Calculations on indium trichloride (InCl3) (R-3c) with r²SCAN+rVV10 yield an atomic volume of 24.1 Å³ per atom.

Calculations on As2Be4Na2Si (I4/mmm) with HSEsol yield a calculated minimum direct band gap of 0.25 eV, a calculated density of 3.14 g/cm³ and a formation energy ΔEcp relative to the most competing phases of 90 meV atom⁻¹.

Calculations on Ag3O2 (Immm) with r²SCAN yield a largest atomic magnetic moment of 0.23 Bohr magnetons, a saturation magnetization of 0.00 T, an abs(P(EF)) of 0.0 % and a magnetic energy difference ΔE = E_other − EFM (lowest-energy other order) of -2 meV per magnetic atom.

Calculations on Cr2NaO5 (C2/c) with r²SCAN yield a largest atomic magnetic moment of 1.96 Bohr magnetons, a saturation magnetization of 0.38 T, an abs(P(EF)) of 100 % and a magnetic energy difference ΔE = E_other − EFM (lowest-energy other order) of 14 meV per magnetic atom.

Calculations on FeMnO6V (P21) with r²SCAN+U yield a largest altermagnetic splitting between spin-up and spin-down bands of 0.35 eV, an average AM spin splitting of 0.080 eV and an energy of the lowest non-altermagnetic order relative to the lowest altermagnetic order of 4.7 meV per magnetic atom.

With r²SCAN, we obtain for Fe3Te (P-3m1) (remark: the magnetic order is undecided) a magnetization M of 0.00 μB per atom.

With HSE, we obtain for AgBa4BiTe2 (I4/mmm) a calculated VBM–CBM gap of 1.24 eV.

With r²SCAN, we obtain for AsMnNY (Pmmn) a magnetization M of 0.00 μB per atom.

With GGA-PBE, we obtain for BrS2ScSn (Pnma) an atomic volume of 26.7 Å³ per atom.

With r²SCAN, we obtain for Co3MoSiTa (P63mc) a calculated density of 10.95 g/cm³, an atomisation energy per atom of 5.70 eV atom⁻¹ and a density of states at the Fermi level of 0.889 per eV per atom.

With r²SCAN+rVV10, we obtain for ClCo2Na2S2 (I4/mmm) (remark: the magnetic order is undecided) a largest atomic magnetic moment of 2.18 Bohr magnetons, a saturation magnetization of 0.47 T, an abs(P(EF)) of 99 % and a magnetic energy difference ΔE = E_other − EFM (lowest-energy other order) of 1 meV per magnetic atom.

Calculations on NbMnSi (P-62m) (double counting: fixed, kelvin: 600) with PBEsol+DMFT at 600 K with a fixed double counting, paramagnetic yield a DMFT-calculated electronic gap of the paramagnet of 0.0 eV, a DMFT mass enhancement of 3.1, a Sommerfeld coefficient γ per formula unit from DMFT of 26.0 mJ/(mol K²), a largest long-lived local moment along one axis in paramagnetic DMFT of 1.6 Bohr magnetons and a largest instantaneous local magnetic moment along one axis from DMFT of 2.46 Bohr magnetons.